DFT-HSE06 predicts that Ca on Ga's site next to a vacancy of O in β-Ga2O3 [C2/m] (charge +3, spin 1, on the Ga site with 4 O at a mean 1.84 Å and the O site with 3 Ga at a mean 1.91 Å, about C1 symmetry, nucleus: Ga with 4 O at 1.83 to 1.85 Å, 3.32 Å from the atom with the most spin) (remark: the isotropic part lacks core polarization) has an A_iso(⁶⁹Ga) of -15.0 MHz and a ⁶⁹Ga anisotropic hyperfine parameter b (A∥ = a + 2b) of 0.38 MHz.
DFT-HSE06 predicts that the vacancy-germanium pair (V(N)–Ge(Ga)) in gallium mononitride (charge +1, spin 1/2, about C3v symmetry, nucleus: Ga with 4 N at 1.94 to 1.95 Å, 5.2 Å from the atom with the most spin) (remark: the isotropic part lacks core polarization) has an A_iso(⁶⁹Ga) of -13.4 MHz and a ⁶⁹Ga anisotropic hyperfine parameter b (A∥ = a + 2b) of 0.38 MHz.
DFT-HSE06 gives gold at the gallium position (Au(Ga)) in gallium monoarsenide (charge 0, spin 1, about C3v symmetry, nucleus: Ga with 4 As at 2.43 to 2.46 Å, 3.97 Å from the atom with the most spin, mean of 3 alike) (remark: the ground state is unsure; sensitive to the k-mesh; rough, as it's sensitive to the k-mesh; the isotropic part lacks core polarization) an A_iso(⁶⁹Ga) of 11.2 MHz and a ⁶⁹Ga anisotropic hyperfine parameter b (A∥ = a + 2b) of 2.38 MHz.
PBEsol on HSE06 geometries predicts that antisite phosphorus on the gallium sublattice (P(Ga)) in gallium monophosphide (charge +1, spin 1/2, about C3v symmetry, nucleus: Ga with 4 P at 2.34 to 2.36 Å, 2.34 Å from the atom with the most spin, mean of 3 alike) (remark: the isotropic part lacks core polarization) has an A_iso(⁶⁹Ga) of -18.5 MHz and a ⁶⁹Ga anisotropic hyperfine parameter b (A∥ = a + 2b) of 1.52 MHz.